First-principles data

monoclinic ZrO2 [P21/c], Ti on Zr's site next to interstitial O, charge +1, C1 symmetry by HSE06 at r2SCAN's lattice => O–O bond length at the defect 1.331 Å